Calculated properties

Compound  System  Theory  Remark  Result
silicon (110) passivated with hydrogen except at the sites involved  reaction Si3H8(g) → Si3H7* + H* (dissociative adsorption) at two bonded surface atoms (bare Si and bare Si), 1.25 nm² surface cell  transition-state theory on HSE06-D3(BJ)//r2SCAN+rVV10 with a ωB97M-V cluster correction  r2SCAN+rVV10 missed its lab check on barriers  log10 reaction rate (s⁻¹ per free site, from the gas, 1 Torr, 400 °C) 0.9; log10 reaction rate (s⁻¹ per free site, from the gas, 1 Torr, 600 °C) 0.7; log10 reaction rate (s⁻¹ per free site, from the gas, 1 Torr, 800 °C) 0.7; log10 reaction rate (s⁻¹ per free site, from the gas, 1 Torr, 1000 °C) 0.7; log10 surface reaction rate constant (s⁻¹, from the adsorbed state, 400 °C) 8.1; log10 surface reaction rate constant (s⁻¹, from the adsorbed state, 600 °C) 9.0
amorphous SiO2 with 4.1×10¹⁴ OH/cm²  reaction O-Si(SiCl3)Cl2* + H2O → O-Si(SiCl3)Cl(OH)* + HCl (co-reactant's ligand exchange; following O-H* + Si2Cl6 → O-Si(SiCl3)Cl2* + HCl; the grafted Si is bonded to one O of the surface; SiCl3 = trichlorosilyl), surface cell area 1.45 nm²  transition-state theory on r2SCAN+rVV10  this method missed its lab check on barriers; a higher saddle may lie on the way; one patch of a glass that a learned potential made  base-10 logarithm of the per-site rate (s⁻¹, per free site) of barrier crossing from the gas at 1 Torr and 100 °C 0.5; base-10 logarithm of the per-site rate (s⁻¹, per free site) of barrier crossing from the gas at 1 Torr and 200 °C 0.6; base-10 logarithm of the per-site rate (s⁻¹, per free site) of barrier crossing from the gas at 1 Torr and 300 °C 0.6; base-10 logarithm of the per-site rate (s⁻¹, per free site) of barrier crossing from the gas at 1 Torr and 400 °C 0.7; log10 k_ads→TS (k in s⁻¹) at 100 °C 4.5; log10 k_ads→TS (k in s⁻¹) at 200 °C 5.9